Formula  Symmetry  Method  Heat of formation [eV atom⁻¹]  lab value
GdMgPt₂  P6₃/mmc, no. 194  DFT-PBE  -1.01  -
Y2Ni2C  P63/mmc  DFT-r2SCAN  -0.31  -
CaFeO₂  I4₁/amd, no. 141  r2SCAN+U  -2.36  -
high-temperature clinoenstatite (magnesium metasilicate)  C2/c, no. 15  DFT-r2SCAN  -3.06  MgSiO3 (phase not stated): formation enthalpy -370.2 kcal/mol (298 K)